When an isolated 0.63 nm thick (01-12) slab of Pt2Al3 in P-3m1 (9-atomic-layer film with current flowing along [01-1-1] at 300 K) is calculated with PBEsol on rescaled r2SCAN geometries (remark: not checked against measurements), the ballistic conductance per width is 3.23 G₀/nm, the ballistic conductance per cross-sectional area is 0.395 ×10¹⁵ S/m², the ratio to the bulk's ballistic conductance per area is 0.885 and the ratio to the bulk's conductivity (at the same constant relaxation time) is 0.407.
When an isolated 0.45 nm thick (101) slab of Al3Hf in I4/mmm (Al3Ti-type (D022), 5 atomic planes, Al termination on both sides, truncated 0.90 Å above the next Al layer, 300 K, transport direction [010]) is calculated with PBEsol + non-self-consistent spin-orbit coupling on rescaled r2SCAN geometries (remark: not checked against measurements), the ballistic conductance per width (Fermi level shifted by -0.2 eV) is 3.19 G₀/nm, the ballistic conductance per width (Fermi level shifted by -0.1 eV) is 3.46 G₀/nm, the ballistic conductance per width (Fermi level shifted by +0.1 eV) is 5.40 G₀/nm and the ballistic conductance per width (Fermi level shifted by +0.2 eV) is 5.29 G₀/nm.
When an isolated 0.69 nm thick (100) slab of NbAs in I41md (4-atomic-layer slab, ordered N adsorption on the top side at a coverage of 2.4 × 10¹⁴ atoms/cm², conduction along [010] at 300 K) is calculated with PBEsol + non-self-consistent spin-orbit coupling on rescaled r2SCAN geometries (remark: not checked against measurements; functionals differ widely on its moments; run without spin, though it may be magnetic), the ballistic conductance per width (Fermi level shifted by -0.2 eV) is 2.95 G₀/nm, the ballistic conductance per width (Fermi level shifted by -0.1 eV) is 3.11 G₀/nm, the ballistic conductance per width (Fermi level shifted by +0.1 eV) is 1.53 G₀/nm and the ballistic conductance per width (Fermi level shifted by +0.2 eV) is 1.72 G₀/nm.
We ran GGA-PBEsol on a free-standing 1.19 nm thick (0001) film of Co in P63/mmc (6 atomic layers, with 9.6 H atoms/nm² adsorbed in an ordered layer on the top face, 300 K, current along [11-20]) (remark: not checked against measurements) and found that its ballistic conductance per width (Fermi level shifted by -0.2 eV) is 14.1 G₀/nm, its ballistic conductance per width (Fermi level shifted by -0.1 eV) is 14.7 G₀/nm, its ballistic conductance per width (Fermi level shifted by +0.1 eV) is 15.8 G₀/nm and its ballistic conductance per width (Fermi level shifted by +0.2 eV) is 16.8 G₀/nm.